Calculated properties

Crystal & Space group & Theory & Remark & Result \\
\hline
Al4PAs3 & P3m1 & GFN1-xTB (tight binding) & without LO-TO splitting & ω_max(Γ) 414 cm⁻¹ \\
AuLi2AsSe4 & P-42m & SevenNet-l3i5 (machine-learned potential) & - & cell volume per atom 25.2 Å^3/atom \\